Calculated properties

Formula, Space group, Case, Theory, E_vac − E_VBM [eV]
MoSeTe, Cm, "sheet, 1 layer", r2SCAN+rVV10, 5.2
SnGeO4, Cmmm, "(010) surface, 6.6 Å film", DFT (LDA), 8.0